| Formula | Space group | Case | Functional | Remark | Result |
|---|---|---|---|---|---|
| Li3Sc4Cr3O6(CO3)6 | P-1 | - | HSE06 | - | calculated smallest direct gap 4.54 eV |
| KBaZnFeO4 | P-1 | - | HSE06 | - | calculated smallest direct gap 3.90 eV |
| Na2Zn2O3 | P4_12_12 | - | HSE06 | - | calculated smallest direct gap 2.96 eV |
| Sr4Nd4N2H7F7 | F-43m | - | HSE06 | 4f levels left out | calculated smallest direct gap 2.69 eV; calculated band gap in the presence of spin-orbit coupling 2.52 eV |
| KAl23O34 | Amm2 | - | HSE06 | - | calculated smallest direct gap 3.41 eV; ρ_calc 3.24 g/cm3; E_compound − E_competing phases 56 meV atom⁻¹ |
| CuPN2 | I-42d | - | HSE06 | - | calculated smallest direct gap 3.66 eV |
| Cs2BiCu3F11 | Cm | - | r²SCAN+U | - | calculated smallest direct gap 2.70 eV |
| SrZrO3 | Imma | - | HSE06 | - | calculated smallest direct gap 5.28 eV |
| Ba4ZnScOsMoO12 | Pmmn | - | r²SCAN+U+rVV10 | - | calculated smallest direct gap 1.08 eV |
| CsRb2AuPb2Sn2 | Pmmn | - | r²SCAN+rVV10 | - | calculated smallest direct gap 0.98 eV |
| BaLaSbO5 | P2_1/c | spin polarization neglected | r²SCAN | - | calculated smallest direct gap 3.69 eV |
| ZnCr2O4 | Fd-3m | - | r²SCAN+U | - | calculated smallest direct gap 3.09 eV |
| Cd2Zn5Fe2S10 | Pma2 | - | HSE06 | - | calculated smallest direct gap 1.44 eV |
| BiInO3 | C2/c | - | HSE06 | - | calculated smallest direct gap 4.22 eV |
| RbBC8 | Pm | - | HSE06 | - | calculated smallest direct gap 0.54 eV |
| Zn3Mo2O9 | P2_1/m | - | HSE06 | - | calculated smallest direct gap 4.58 eV |
| LiBe4P3 | R-3m | - | HSE06 | - | calculated smallest direct gap 2.74 eV |
| Ag3RuCl6 | P63/m | - | r²SCAN+rVV10 | - | calculated smallest direct gap 0.74 eV |
| MgCO3·5H2O | P1 | - | HSE06 | - | calculated smallest direct gap 6.53 eV |
| SnPO3Cl3 | P-1 | - | HSE06 | - | calculated smallest direct gap 4.78 eV |
| MnFe2IrO6 | Ibca | - | r²SCAN+U | - | calculated smallest direct gap 0.58 eV |
| Bi2SiS5 | P2_1/c | - | r²SCAN+rVV10 | - | calculated smallest direct gap 2.06 eV |
| Fe2F5 | P-1 | - | r²SCAN+U | - | calculated smallest direct gap 1.44 eV |
| Li4BaTe3 | R-3m | - | HSE06 | - | calculated smallest direct gap 3.20 eV |